First-principles data

| formula | symmetry | system | method | remark | result |
|---|---|---|---|---|---|
| rock-salt TiC | Fm-3m | substitutional Ni impurity at the Ti site | RPBE | not checked against measurements | isotropic principal value of the elastic dipole (positive if it expands the crystal) -4.0 eV |
| zinc-blende AlAs | F-43m | Al vacancy, lowest-energy structure taken separately for each charge | DD-r2SCAN | the spin is unsure; not checked against measurements | isotropic principal value of the elastic dipole (positive if it expands the crystal) (charge 0) -2.2 eV |